DFT results

- monoclinic W$_{2}$InNaO$_{8}$ in P2/c, P2/c order with 100% unlike pairs: MACE-MPA-0 (machine-learned potential) energy relative to the P2/c ordering with 0% unlike pairs 15.62 meV/atom